Calculated properties

[r2SCAN meta-GGA] RuBiO4 [P-1, #2]: formation energy from the elements = -1.20 eV per atom
[r2SCAN meta-GGA] Zr2Hf3Si4 [P2_1/c, #14], (30-2)-oriented surface: vacuum work function = 3.88 eV
[r2SCAN+rVV10] SnCdAg2Te2Se2 [C2, #5], neutral vacancy on the tellurium sublattice: vacancy-induced change in total magnetic moment = 0.00 μ_B
[r2SCAN+rVV10] GaLiK2As2 [Cmce, #64]: E_b (hydrogenic donor) = 20.2 meV, effective donor Bohr radius a_D = 31.5 Å, static dielectric constant for point-charge screening = 11.3